| Crystal | Case | Method | Remark | ΔΦe, positive for increasing effective work function [eV] |
|---|---|---|---|---|
| N vacancy in a stack of monoclinic HfO2(010) between TiN(001) electrodes with 7.5 more O per nm² | depth in electrode 4.4 Å (from interface 1), coordination 6 Ti, sheet density 9.4×10¹³ cm⁻² | HSE06 | one site in one model; only its sign was checked against measurements | -0.02 |